As3In4Sb (I-42m), neutral vacant As site (site 1 of 2), 32-atom cell, chemical potentials of the pure elements by WC (remark: doubtful: it includes the strain energy of another functional's geometry) -> formation energy 2.38 eV
rhombohedral Ba2BiO6Ta, neutral Bi-on-Ta antisite, 40-atom cell, chemical potentials of the pure elements by DFT (r2SCAN) -> formation energy 7.69 eV
Ga2InY5 (I4/mcm), neutral vacant Y site (4-fold site), 32-atom cell, chemical potentials of the pure elements by MACE-MPA-0 (machine-learned potential) -> formation energy 1.68 eV
B2O9S2, neutral vacant O site (site 5 of 5) in a sheet, 52-atom cell, chemical potentials of the pure elements by DFT-PBEsol -> formation energy 1.89 eV
CaGe3Rh6Sb (P-6m2), neutral vacant Rh site (11-fold site), 33-atom cell, chemical potentials of the pure elements by PET-OMat-S (machine-learned potential) -> formation energy 1.47 eV
Na2FeSe2 (Ibam), neutral Se vacancy, 30-atom cell, from the pure elements by hybrid DFT (HSE06) (remark: not the ground state; doubtful: the cells may differ in a second way, such as a distortion that only some of them made, so their differences needn't come from the stated change) -> formation energy 2.92 eV
Al3As6BGa2 (Cm), neutral native Ga interstitial, 72-atom cell, chemical potentials of the pure elements by PET-OMat-S (machine-learned potential) -> formation energy 1.18 eV
Pt2Se4Te2V (C2/m), neutral vacant Te site, 27-atom cell, chemical potentials of the pure elements by r2SCAN+D3(BJ) -> formation energy 1.93 eV
Pb7Se6Te (P-1), neutral vacant Pb site (site 4 of 4), 28-atom cell, chemical potentials of the pure elements by DFT (r2SCAN) -> formation energy 2.33 eV
ScAlN2 (P2/m), neutral N vacancy (site 2 of 4), 48-atom cell, from the pure elements by DFT-PBEsol -> formation energy 3.75 eV
Al2As5Ga6P3 (Pm), neutral vacant P site (site 2 of 3), 32-atom cell, chemical potentials of the pure elements by DFT (r2SCAN) -> formation energy 3.84 eV
CdNa2O4Sn (P2/m), neutral Sn-on-Cd antisite, 32-atom cell, chemical potentials of the pure elements by r2SCAN+D3(BJ) -> formation energy 1.59 eV
LaCuZnGa2 (I-4m2), neutral Ga vacancy, 25-atom cell, from the pure elements by BEEF-vdW (remark: doubtful: it includes the strain energy of another functional's geometry) -> formation energy 1.52 eV
AsPSe2Y4 (P2/m), neutral vacant P site, 32-atom cell, chemical potentials of the pure elements by DFT (r2SCAN) -> formation energy 4.61 eV
Al2Hf6Ru (P-62m), neutral vacant Hf site (13-fold site), 27-atom cell, chemical potentials of the pure elements by DFT-PBEsol -> formation energy 3.12 eV
La2YPt4Ga3 (C222), neutral Ga-on-Pt antisite (site 3 of 3), 30-atom cell, from the pure elements by DFT-PBEsol -> formation energy 1.26 eV